First-principles data

With PBE0-D3(BJ)/SMD//B3LYP-D4, we obtain for aqueous-phase silicon–nitrogen bond hydrolysis assisted by H3PO4 in silicon nitride modeled as the Si(NH2)(OH)2-NHSiH3 cluster (3 further explicit waters, etchant at 1 mol/L, associative path) (remark: this method missed its lab check; the change with temperature is unreliable; probably overstates the barrier, as another protonated group would leave first; ωB97M-V's Si-N barriers are far below those from measured etch rates) a log10 of the Eyring rate constant per bond (s⁻¹) at 80 °C and 1 M etchant of 6.0 and a log10 of the Eyring rate constant per bond (s⁻¹) at 160 °C and 1 M etchant of 7.4.
Calculations on a C atom (in a molecule with no bond to the surface; bonded to 3 H and S) of intact adsorbed MeSO3H on amorphous SiO2 surface at a coverage of 4.1 Si-CH3 groups per nm² (coverage 0.69 per nm²) with r2SCAN+rVV10 (remark: one small patch, and a learned potential made the glass) yield a C–H bond length of 1.09 Å, a C–S bond length of 1.77 Å and a vertical distance above the highest heavy atom of the adsorbate-free surface of -2.3 Å.
Calculations on bond cleavage in SiClOH* yielding OH* and SiCl* on a hexagonal MoSi2(10-11) surface terminated by Si atoms with RPBE//rev-vdW-DF2 yield an E_a from the adsorbed reactant of 0.17 eV.
Calculations on antimony at the barium position (Sb_Ba) in tetragonal perovskite barium titanate with DD-RSH-CAM (remark: the perfect host is probably unstable at 0 K; this charge state isn't settled) yield a shortest Sb–O bond length, q = +3 of 1.97 Å, a Sb displacement from the ideal lattice site, charge state +3 of 0.97 Å, a shortest Sb–O bond length, q = +1 of 2.10 Å and a Sb displacement from the ideal lattice site, charge state +1 of 0.77 Å.
Calculations on Pca2_1 ZrO2:(La,Y) with 3.12% La and 3.12% Y on the cation sublattice and 1.56% charge-compensating V_O on the O sublattice (stress-free, one quasi-random Zr30LaYO63 cell) with r2SCAN+rVV10 yield an average volume per cation of 34.33 Å^3 and an average polar anion displacement relative to the fluorite structure of 0.280 Å.
Calculations on an In atom (neighbours O at 2.05, 2.10, 2.11, 2.11 and 2.18 Å; nearest metal In at 3.20 Å; 2.25 Å from the defect) at an O vacancy (charge +2; the missing O was bonded to 1 In and 2 Ga; nearest metals Ga at 2.0 Å, Ga at 2.1 Å, In at 2.2 Å, Ga at 3.2 Å and In at 3.2 Å) in a-In-Ga-O (cation ratio In:Ga = 3:1) with r2SCAN ΔSCF (remark: not checked against measurements; a learned potential made the glass; without the cell's charged background, about 0.2 eV higher per unit of positive charge) yield a core-electron binding energy shift ΔCEBE of In 3d from the In mean in the defect-free film of -0.18 eV.
With r2SCAN+rVV10, we obtain for RuO4 adsorbed on a full inhibitor layer of acetylacetone (enol) (bound by Hacac + NH2* → C5H7O2* + NH3; 3.4 per nm²), less one molecule per cell, on a-Si3N4 with 4.3 NH2/nm² and 4.3 NH/nm² (1.16 nm² cell) (remark: not checked against measurements; one patch of a glass that a learned potential made; the slab has a lower form) a ΔE_ads for the molecularly adsorbed state (negative = stable) of -0.63 eV.
Calculations on H2O adsorbed on a full inhibitor layer of 3-hexyne (bound by hexyne + H* → C6H11*; 2.7 per nm²) on OH-terminated amorphous TiO2 (4.1 OH nm⁻²) (1.46 nm² cell, gas at 10 Pa) with transition-state theory on HSE06-D3(BJ)//r2SCAN+rVV10 (remark: r2SCAN+rVV10 missed its lab check on layers' densities and losses; one patch of a glass that a learned potential made) yield a log10 of the equilibrium fractional coverage of the molecular (non-dissociated) precursor state at 250 °C, ignoring its reactions of -5.0.
Calculations on tricarbonyl(trimethylenemethane)ruthenium adsorbed on a full inhibitor layer of benzotriazole (bound by benzotriazole → C6H5N3*; 1.9 per nm²) on clean (0001) facet of Ru (1.57 nm² cell) with transition-state theory on r2SCAN+rVV10 (remark: not checked against measurements; with estimated vibrations) yield an Arrhenius E_a for molecular desorption at 250 °C of 0.71 eV, a log10 of the attempt frequency for molecular desorption in s⁻¹ at 250 °C of 17.6, a log10 of the molecular desorption rate constant in s⁻¹ at 150 °C of 9.0, a log10 of the molecular desorption rate constant in s⁻¹ at 250 °C of 10.7 and a log10 of the molecular desorption rate constant in s⁻¹ at 350 °C of 11.8.
With ωB97M-V//ωB97X-D3(BJ), we obtain for the dissociative attachment process e + TiH2F → H⁻ + TiHF in the gas phase (remark: not checked against measurements; an electronic state is unsure) a reaction threshold energy from thermochemistry at 0 K of 1.91 eV.
Calculations on gaseous HiPr-amd (name: N,N'-diisopropylacetamidine) with B2GP-PLYP-D3(BJ)//ωB97X-D3(BJ) yield an ionization energy without geometry relaxation of 8.02 eV and an adiabatic ionization energy of 7.61 eV.
Calculations on the polar Pca2₁ phase of Hf0.5Zr0.5O2 with 12.5 cat.% Sc and 12.5 cat.% Ta (stress-free, one quasi-random Hf12Zr12Sc4Ta4O64 cell, uniform polarization reversal with oxygen crossing the cation planes, through Pbcm) with r2SCAN (remark: the same calculation in r2SCAN+rVV10 missed its lab check; real films switch at far lower fields) yield a theoretical intrinsic coercivity from the steepest slope of the polarization-reversal path, forward of 17.8 MV/cm and an intrinsic switching field from the maximum slope of the energy path, backward of 17.0 MV/cm.
With r2SCAN, we obtain for an In atom (bonded to 6 O; 3.79 Å from the defect) at interstitial H (charge -1; as a hydroxyl; nearest metals In at 2.6 Å, In at 2.7 Å, In at 2.7 Å, In at 2.8 Å and In at 2.9 Å) in amorphous In-Ga-Zn oxide (In:Ga:Zn = 10:1:1) (remark: not checked against measurements; a learned potential made the glass; it may ionize in a larger cell; metals trap two of the electrons, and in HSE06 such forms are almost never as stable as charge +1; without the cell's charged background, about 0.2 eV higher per unit of positive charge; with the core hole its sign may differ) a ΔE_B(In 1s, initial state) with respect to the pristine-film In average of 0.10 eV and an initial-state contribution to the In 1s binding energy shift, referenced to the same atom with no defect present of 0.08 eV.
With r2SCAN+rVV10, we obtain for the removal of one surface atom as SiF2(g) on initially clean Si(100)-p(2×2) with buckled dimers after adsorption of 1.7 F atoms per nm² (1.18 nm² cell) (remark: not checked against measurements; an upper bound) a minimum removal energy over the sites sampled, any ligands coming from the surface of 4.80 eV.
With PBEsol on r2SCAN+rVV10 geometries, we obtain for a free-standing (001) film of 2 cation layers cut from polar orthorhombic (Pca21) ZrO2 (polar axis c, with 1 × (F⁻ added on the positive face and O replaced by F on the negative face) per 27 Å² cell, faces named by its polarization as cut) (remark: not checked against measurements) an energy of the parent bulk crystal relative to the bulk monoclinic (P21/c) phase of 52.3 meV per cation.
With PBEsol ΔSCF on r2SCAN+rVV10 geometries, we obtain for an S atom (bonded to 2 H, and to Mo of the surface) of intact adsorbed H2S on p(2×1)-O/Mo(110) (0.5 ML, threefold hollow) (coverage 0.89 per nm²) (remark: not checked against measurements; at best metastable, as a reacted form is lower) a ΔBE(S 2p3/2) vs. S bonded to 2 H in gas-phase H2S, after adding the work function Φ of the adsorbate-free surface of -1.01 eV.
With RPBE ΔSCF on r2SCAN+rVV10 geometries, we obtain for a Cl atom (bonded to 3 Ir of the surface) of reacted WCl6 (split into Cl5W (on Ir) and Cl (on Ir)) on bare Ir(111) (coverage 0.98 per nm²) (remark: not checked against measurements; other products may be lower) a Cl 2p3/2 binding energy shift relative to Cl bonded to W in gas-phase WCl6 (work function of the adsorbate-free surface added) of -1.50 eV.
Calculations on gaseous RuOF4 (name: tetrafluorooxoruthenium) with r2SCAN-D4//ωB97X-D3(BJ) (remark: not checked against measurements) yield an ionization energy without geometry relaxation of 11.37 eV, an adiabatic ionization energy of 11.29 eV and a vertical electron affinity (VEA) of 2.88 eV.
Calculations on an O atom (neighbours Ga at 1.83 Å (which has 3 O), Zn at 1.93 Å (4 O), Ga at 1.95 Å (6 O); 2.91 Å from the defect) at an O vacancy holding one H (charge 0; as H on metal; the missing O was bonded to 3 Ga; nearest metals Ga at 1.9 Å, Ga at 1.9 Å, Ga at 2.0 Å, Ga at 3.6 Å and Zn at 3.7 Å) in a-Ga-Zn-O (cation ratio Ga:Zn = 5:1) with r2SCAN (remark: a learned potential made the glass; this form is never the stable one in HSE06) yield a site-projected s spin magnetisation (PAW sphere) of 0.012 electrons and a spin-up minus spin-down p occupancy of the atom's PAW sphere of 0.126 electrons.
With r2SCAN+rVV10, we obtain for a surface Hf atom (bonded to 6 O and H; 1.6 Å below the adsorbate-free surface's top heavy atom; one of 2 alike) beside intact adsorbed Si2H6 on hydroxylated monoclinic HfO2(-111), with 2.3 terminal OH and 2.3 bridging OH per nm² (coverage 0.76 per nm²) a minimum Hf–O bond length of 2.00 Å, a max. Hf-O bond distance of 2.30 Å and a Hf–H bond length of 2.07 Å.
Calculations on the electron-impact fragmentation of SiH2(OH)2 gas into the positive ion SiH2(OH)⁺ and the negative ion OH⁻ with B2GP-PLYP-D3(BJ)//ωB97X-D3(BJ) (remark: not checked against measurements) yield a reaction threshold energy from thermochemistry at 0 K of 11.06 eV.
Calculations on an F atom (bonded to Si of the surface) of reacted HF (split into F (on Si) and H (on Si)) on clean NiSi(010) surface (indexed in Pnma with b as the shortest axis) (coverage 0.89 per nm²) with PBEsol ΔSCF on r2SCAN+rVV10 geometries (remark: not checked against measurements; the thin slab distorts; the surface is metastable, as it has a lower form; other products may be lower) yield a F 1s binding energy shift relative to F bonded to H in gas-phase HF (work function of the adsorbate-free surface added) of -4.51 eV.
Calculations on Ge (Fd-3m) with In on 1.56% of the Ge sites (6.8×10²⁰ cm⁻³) (periodic array of neutral dopants, at the undoped r2SCAN lattice, no spin-orbit coupling, conduction band edge taken at L) with r2SCAN (remark: not checked against measurements) yield a free-hole count per dopant of 1.
With HSE06, we obtain for K on Zn's site in wurtzite ZnO (net spin 1 μB at charge 0 and 0 μB at charge -1) (remark: such values missed their lab check) an effective phonon frequency ħΩ for charge state 0 in the 0/-1 configuration coordinate diagram of 20 meV, a lattice relaxation energy in charge state -1, starting from the relaxed structure of charge state 0 of 0.90 eV, a dimensionless Huang–Rhys coupling constant S for the defect relaxing in charge state -1 from its charge 0 geometry of 28, an effective phonon frequency ħΩ for charge state -1 in the 0/-1 configuration coordinate diagram of 27 meV and an emission FWHM at 0 K for electron capture in charge state 0 of 0.44 eV.